Calculated properties

[r²SCAN] interstitial F at the coincidence interface of Si-terminated NiSi2(111) with O-terminated α-quartz SiO2(0001), most stable interstitial site that displaces no host atom, one solute atom per 0.88 nm², matched at 7:4 surface cells, rotated by 19.1°, SiO2 strained by 2.4% and 2.4% (remark: not checked against measurements; an idealized interface, with no sites tried inside the SiO2; the partner has distorted): energy of the segregated solute minus that of the solute at an interstitial site in bulk NiSi₂ = -4.04 eV